formula, space group, theory, result
NpIn2PbCl8, P2/m, DFT-HSE06, computed energy gap 1.69 eV
AlZnCa2, P4/mmm, DFT-r2SCAN, CIELAB lightness 79; colour parameter a* -8; color parameter b* -4; colour coordinate C* (CIELAB) 9